Formula, Symmetry, System, Functional, Remark, Result
MgAu2Sn, P4/mmm, -, MS1, doubtful, mean Fermi velocity 12.02 10⁵ m/s
Cs2F5MoO, I4mm, -, DFT-HSE06, -, energy of formation -2.8 eV per atom
eta-AuSn4, Ccce, "biaxial ε∥ = -1.6%, (010) plane", r2SCAN+SOC, doubtful, energy relative to the unstrained cell 4.161 meV/atom
CdNa2SSnTe3, Cm, -, DFT-HSE06, -, calculated band gap 0.9 eV
Ca4ClHN2, R-3m, -, PBE0, -, calculated smallest direct gap 4.000 eV; shear modulus (Hill average) 40.46 GPa; Young's modulus (Hill average) 98.51 GPa; elastic constant C11 139.2 GPa; elastic constant C12 36.68 GPa; elastic constant C13 23.08 GPa
Ca4PdPt, C2/m, -, DFT-HSE06, -, density of states within about 0.2 eV of the Fermi level 0.370 states/eV per atom
MoCo4Al3, P4/mmm, -, DFT-PBEsol, without LO-TO splitting, top optical phonon 389 cm⁻¹
Mo2S3Se, Pm, -, PBEsol+DMFT, -, largest lasting moment of a d shell in the paramagnet 0.000 μB; largest instantaneous moment of a d shell 1.735 μB